Simulation summary

Ti4InC2As in P-6m2
functional: DFT (r2SCAN)
average imaginary part of the interband relative permittivity (800–2500 nm): 26

NiCu4Au5 in P4/mmm, #123
functional: DFT (r2SCAN)
average imaginary part of the interband relative permittivity (800–2500 nm): 26